formula & space group & case & lab value & theory & remark & result \\
\hline
LaBi$_{2}$GaBr$_{3}$ & P4/mmm & - & - & GGA-PBEsol & - & heat of formation -0.68 eV atom⁻¹ \\
Tl$_{3}$AsSe$_{3}$ (thallium arsenic selenide) & R3m & - & band gap = 1.3 eV & HSE06@PBE & - & computed smallest valence-to-conduction band gap at the same k-point 0.719 eV \\
theta-aluminium oxide(110) slab & - & thickness t = 8.6 Å & Al2O3 (phase not stated): mean surface energy = 0.905 J/m² (face) & r²SCAN & doubtful: it includes the strain energy of another functional's geometry & E$_{surf}$ 2.12 J/m2 \\
AuCd & P-6m2 & (11-20) surface, 10.6 Å film & - & GGA-PBEsol & - & mean NN distance 2.817 Å; film thickness measured between the outermost atomic centers 9.278 Å; shortest interatomic contact 2.759 Å \\
BaThTe4 & C2/m & - & - & GGA-PBEsol & - & Debye temperature from elastic constants 176.2 K \\
pyrite-type ZnSe2 & Pa-3 & (110) surface, 9.0 Å film & - & LDA & doubtful: it includes the strain energy of another functional's geometry & E$_{surf}$ 0.55 J/m2 \\
ZrSeTe & P-6m2 & As substituting for Se, 1 in 8 & - & PET-MAD-S 1.6 (machine-learned potential) & doubtful: it includes the strain energy of another functional's geometry & substitution energy E$_{sub}$ 1.18 eV \\
InGa2PAs2 & P3m1 & (11-20) surface, 8.2 Å film & - & GGA-PBE & - & computed energy band gap 1.14 eV \\
Y$_{2}$InCu$_{3}$O$_{6}$ & C2/m & - & - & GGA-PBEsol & - & effective mass of electrons 0.74 m0 \\
ordered Cd$_{0.5}$Zn$_{0.5}$S & P$\bar{4}$m2 & gold at the cadmium position, 1 in every 8 substituted & - & GGA-PBE & - & substitution energy E$_{sub}$ 2.30 eV \\
TaWS$_{3}$Se & P3m1 & niobium at the tantalum position, 11.1% Nb-doped & - & PBE+D3(BJ) & - & lattice parameter a 3.256 Å; c lattice constant 12.24 Å \\
ordered WGe$_{0.5}$Si$_{1.5}$ & Cmmm & - & - & PET-OMAD-S (machine-learned potential) & - & volume per atom 13.8 Å³ per atom \\